reaction Co(CO)* → Co* + CO* on Co/Si-terminated CoSi(100) precovered with 9.4 SiCl per nm², A = 1.17 nm² | r2SCAN+rVV10//rev-vdW-DF2 (remark: this method puts whole depositions too far uphill; the layer rearranges into a higher form than its reference, and a lower one may exist; the slab's lower magnetic state isn't used) | reaction energy for separately adsorbed reactants and products 0.05 eV
Pt(111) under 1.5% of biaxial compression | r2SCAN+rVV10 (remark: the program warned about an electronic state) | WF 5.8 eV
4H-SiC (space group P6₃mc), silicon-site beryllium, h configuration on the Si sublattice, M(q = -1) = 1 μ_B, M(q = -2) = 0 μ_B | HISS | configuration-coordinate difference ΔQ between the q = -1 and q = -2 equilibrium geometries 1.31 amu^½ Å | largest atomic displacement between the -1 and -2 charge states 0.29 Å
Al3Ta (space group I4/mmm), antisite disorder, D022 structure, long-range order parameter 0.00, where 1 is ordered and 0 random, atoms at rest, averaged over directions | r2SCAN + Kubo-Greenwood on PBEsol geometries (remark: not checked against measurements; a cell changed shape, which a film might not allow) | ρ_0 128 micro-ohm cm
the gas-phase dissociative electron attachment e⁻ + MoOF4 → MoF4⁻ + O | B2GP-PLYP-D3(BJ)//ωB97X-D3(BJ) (remark: not checked against measurements) | 0 K thermochemical limit for the reaction 3.73 eV
Cu(111) slab with a BH adsorbate layer, A = 0.9 nm² | rev-vdW-DF2 (remark: at best metastable in rev-vdW-DF2) | surface work function at 17.7 adsorbates/nm² 5.30 eV | Δq_Bader per adsorbate (mean, negative for electron gain) at 17.7 nm⁻² -0.08 e | surface work function at 22.2 adsorbates/nm² 5.08 eV | Δq_Bader per adsorbate (mean, negative for electron gain) at 22.2 nm⁻² -0.06 e
SiH₃N(CH₃)₂(ads) → SiH₂N(CH₃)₂(ads) + H(ads) on the Mo(321) surface | rev-vdW-DF2 (remark: it probably has a faster way to split) | silicon-hydrogen distance in the activated complex (bond being broken) 2.11 Å | magnitude of the imaginary frequency at the transition state in the rigid-slab approximation 488 cm⁻¹ | transition-state net Bader charge of the adsorbate -0.84 e | zero-point energy correction to the forward activation energy -0.05 eV
baddeleyite-type HfO₂, hafnium-site nickel, net magnetization 2 μB (q = 0), 1 μB (q = -1) | r2SCAN (remark: the spin is unsure; the host also self-traps holes; such energies were too low in their lab check) | vertical photoionization energy for hole emission from charge state 0 1.38 eV
amorphous Al₂O₃ between (001)-oriented TiN electrodes, interface #1 | PBEsol (remark: one small model of the interface; the same calculation in HSE06 failed its lab check on electron barriers) | Φ_B,p at the metal/oxide interface 3.58 eV
the product complex of the gas-phase reaction HfCp2Cl2 + cyclo[NHSiH2NHSiH2] → Hf(cyclo[NSiH2NHSiH2])Cp2Cl + HCl, singlet; second reactant: a molecular model of a silazane ring of two Si; surface modeled: silicon nitride | ωB97X-D3(BJ) (remark: a structure keeps a stray imaginary mode) | molar entropy at 298 K and 1 bar referenced to the isolated reactants -169.3 J/(mol K)
an isolated pair of neutral Ge and Pb atoms, lowest electronic state found, classical scattering by the repulsive part of the potential, by centre-of-mass energy | scalar-relativistic CCSD(T) (remark: not checked against measurements) | diffusion cross section at 100 eV 4.88 Å² | diffusion cross section at 300 eV 3.20 Å²
MoN (space group Pnma), diffusion of interstitial ruthenium, lattice constants b < c < a | HSE06 on r2SCAN geometries (remark: not checked against measurements; the perfect host can distort, which makes this less sure; a hybrid on so coarse a k-mesh is unreliable in a metal) | migration energy along [010] 2.87 eV
wurtzite AlN with hafnium substituted on 6.25% of cation sites and a compensating cation-vacancy concentration of 2.08% of cation sites, (0001)-oriented film at 0% biaxial strain, single Al₄₄Hf₃N₄₈ special quasirandom structure | r2SCAN (remark: not checked against measurements) | static relative permittivity ε_r normal to c at constant strain 8.27 | static dielectric constant parallel to c at constant strain, ε_∥^S 10.02
hexagonal La₂O₃ (space group P3̄m1), interstitial tungsten atom | r2SCAN | d_NN(W–O) at q = +6 1.93 Å | d_NN(W–O) at q = +4 2.09 Å | d_NN(W–O) at q = +2 2.20 Å | d_NN(W–O) at q = +1 2.24 Å | d_NN(W–O) at q = 0 2.25 Å
tetragonal (P42/nmc) Hf0.5Zr0.5O2 with La on 6.25% of the cation sites and Ta on 6.25% of the cation sites, clamped to the polar phase's (001) plane at -2% biaxial strain, in its own lowest orientation, one quasi-random Hf14Zr14La2Ta2O64 cell | r2SCAN+rVV10 | mean Born dynamical charge of La 4.27 e | mean Born dynamical charge of Hf 5.32 e | mean Born dynamical charge of Zr 5.40 e | mean Born dynamical charge of Ta 6.09 e | mean Born dynamical charge of O -2.67 e
P42/nmc tetragonal Hf₀.₅Zr₀.₅O₂:(Gd,F), Gd on 6.25% of cation sites, F on 3.12% of anion sites, 0 GPa, Hf₁₅Zr₁₅Gd₂O₆₂F₂ quasirandom supercell, single configuration | r2SCAN (remark: not checked against measurements; the tetragonal cell is distorted, and is tetragonal only on average) | mean electronic dielectric constant 4.78